DFT results

Pu7PBr12 in No. 148 | r2SCAN+U | average volume of plutonium atoms by Bader partitioning 24.0 Å^3 | average volume of phosphorus atoms by Bader partitioning 29.7 Å^3 | average volume of bromine atoms by Bader partitioning 40.2 Å^3
ErCrO4 in I4122 | r2SCAN+U (remark: 4f levels left out; 4f moments left out) | pressure coefficient of the band gap dE_g/dP 1.6 meV/GPa | computed slope of Eg versus the natural logarithm of volume -0.23 eV | computed derivative of the smallest direct gap with respect to ln V 0.18 eV | logarithmic volume derivative of the magnetic moment 0.40 | bulk modulus B 146 GPa
Ag4Mg8Ca in No. 139 | DFT-r2SCAN | absorptive part of the interband relative permittivity at 3 eV 5.8 | absorptive part of the interband relative permittivity at 5 eV 2.2
ZnSr2As in No. 38 | r2SCAN+rVV10 | Sr 4d PDOS at EF (states/eV/Sr atom) 0.39 | Zn 3d PDOS at EF (states/eV/Zn atom) 0.004 | As 4s PDOS at EF (states/eV/As atom) 0.010 | As 4p PDOS at EF (states/eV/As atom) 0.047
Zr2Gd2O5Se2 in No. 139 | DFT-r2SCAN | average volume of gadolinium atoms by Bader partitioning 15.4 Å^3 | average volume of zirconium atoms by Bader partitioning 11.1 Å^3 | average volume of oxygen atoms by Bader partitioning 16.3 Å^3 | average volume of selenium atoms by Bader partitioning 27.9 Å^3
Sr2InN in Cmcm | r2SCAN+rVV10 | CIELAB lightness L* 68 | CIELAB red-green coordinate a* 5 | b* value -7 | chroma C* 8
La4YCu5 in P4/mmm | DFT-r2SCAN | average partial charge on lanthanum by Bader partitioning 1.19 e | average partial charge on yttrium by Bader partitioning 1.52 e | average partial charge on copper by Bader partitioning -1.26 e
GaMo5Ta6 in No. 71 | DFT-r2SCAN | absorptive part of the interband relative permittivity at 0.5 eV 83 | absorptive part of the interband relative permittivity at 0.75 eV 65 | absorptive part of the interband relative permittivity at 1 eV 45 | absorptive part of the interband relative permittivity at 1.25 eV 38 | absorptive part of the interband relative permittivity at 1.5 eV 36 | absorptive part of the interband relative permittivity at 2 eV 28
Ni4Sr3Si4 in No. 71 | DFT-r2SCAN | CIELAB lightness L* 78 | CIELAB red-green coordinate a* 1 | b* value 7 | chroma C* 7
CsTl2BS3 in P21/m | r2SCAN+rVV10 | NN B–S separation 1.81 Å | NN Tl–S separation 2.99 Å | NN Cs–B separation 3.37 Å
ZnPd5Sc6 in No. 65 | DFT-r2SCAN | spectral width of the hyperbolic regime 0.00 eV | mean imaginary part of the interband dielectric function from 800 to 2500 nm 20
Ga2Pt2YBa in No. 164 | DFT-r2SCAN | absorptive part of the interband relative permittivity at 3 eV 9.5 | absorptive part of the interband relative permittivity at 5 eV 6.7